Relaxed structures from a DFT study of octafluorocyclobutane adsorbed on bare hexagonal La2O3(0001)

They can include metastable forms and reference structures, such as a clean host or a free molecule. Learned potentials proposed many of the starting structures, and made any amorphous part.

A slab (C4F8La36O54), relaxed in r2SCAN+rVV10 with the first 45 atoms held:
102
Lattice="11.7859 0 0 -5.893 10.2069 0 0 0 31" pbc="T T F"
O 1.963 1.134 5
O 5.891 1.134 5
O 9.82 1.134 5
O -0.001 4.536 5
O 3.927 4.536 5
O 7.856 4.536 5
O -1.966 7.938 5
O 1.963 7.938 5
O 5.891 7.938 5
La -0.001 2.267 5.603
La 3.928 2.267 5.603
La 7.856 2.267 5.603
La -1.965 5.67 5.603
La 1.963 5.67 5.603
La 5.892 5.67 5.603
La -3.93 9.072 5.603
La -0.001 9.072 5.603
La 3.928 9.072 5.603
O 3.926 0 7.106
O 7.855 0 7.106
O 11.784 0 7.106
O 1.962 3.402 7.106
O 5.891 3.402 7.106
O 9.819 3.402 7.106
O -0.002 6.805 7.106
O 3.926 6.805 7.106
O 7.855 6.805 7.106
La 1.96 1.131 8.585
La 5.888 1.131 8.585
La 9.817 1.131 8.585
La -0.005 4.533 8.585
La 3.924 4.533 8.585
La 7.853 4.533 8.585
La -1.969 7.936 8.585
La 1.96 7.936 8.585
La 5.888 7.936 8.585
O -0.004 2.265 9.241
O 3.924 2.265 9.241
O 7.853 2.265 9.241
O -1.968 5.668 9.241
O 1.96 5.668 9.241
O 5.889 5.668 9.241
O -3.933 9.07 9.241
O -0.004 9.07 9.241
O 3.924 9.07 9.241
O 1.96 1.127 11.034
O 5.892 1.133 11.021
O 9.814 1.134 11.019
O -0.003 4.535 11.026
O 3.922 4.535 11.029
O 7.854 4.53 11.02
O -1.972 7.938 11.033
O 1.959 7.934 11.027
O 5.891 7.938 11.03
La -0.009 2.264 11.681
La 3.929 2.264 11.681
La 7.853 2.266 11.683
La -1.972 5.666 11.681
La 1.959 5.668 11.681
La 5.893 5.666 11.682
La -3.934 9.069 11.688
La -0.004 9.074 11.681
La 3.924 9.075 11.683
O 3.947 0.01 13.154
O 11.751 0.011 13.155
O -1.964 3.402 13.163
O 1.957 3.395 13.168
O 5.891 3.399 13.156
O -0.011 6.804 13.168
O 3.928 6.809 13.169
O 7.85 6.772 13.153
O 1.962 10.201 13.162
La 1.963 1.148 14.651
La 5.889 1.132 14.665
La 9.821 1.129 14.671
La -0.007 4.533 14.666
La 3.921 4.534 14.661
La 7.852 4.536 14.667
La -1.954 7.931 14.653
La 1.96 7.937 14.665
La 5.873 7.927 14.663
O -3.937 9.07 15.205
O -0.002 2.267 15.278
O 3.927 2.27 15.265
O 7.854 2.266 15.267
O -1.97 5.669 15.276
O 1.958 5.668 15.266
O 5.882 5.663 15.267
O -0.002 9.071 15.271
O 3.921 9.067 15.278
F 2.293 0.515 17.518
F 7.387 7.36 17.485
F -2.4 8.276 17.581
F -5.565 9.744 17.686
C -3.652 8.302 18.065
C -4.296 9.737 18.105
C -3.688 8.25 19.638
C -4.171 9.744 19.674
F 2.672 0.373 20.106
F 7.179 7.397 20.101
F -2.512 8.022 20.221
F -5.309 9.959 20.332
